Simulation summary

ordered InAs₀.₂₅Sb₀.₇₅ (P3m1), neutral vacancy on the In sublattice (site 1 of 4), 32-atom supercell
functional: HSE06
density of states within about 0.4 eV of the Fermi level: 0.285 states/eV per atom

FeCoHfSi₂ (I4̄m2)
functional: PBEsol
density of states within about 0.4 eV of the Fermi level: 0.569 states/eV per atom

Ba₂ZnAl₂ (C2/m)
functional: LDA
density of states within about 0.4 eV of the Fermi level: 0.777 states/eV per atom

Y6Co2Zn (Immm), Fe substituting for Co (9-fold site), 1 in 8
functional: HSE06
density of states within about 0.4 eV of the Fermi level: 0.758 states/eV per atom
spin polarisation near the Fermi level: -5.28 %
net spin moment of the cell: 6.845 μB
largest spin moment on one atom: 2.801 μB